triclinic Ba2TeCl3 in P-1
functional: r²SCAN+rVV10
magnetic moment per atom: 0.0 μ_B/atom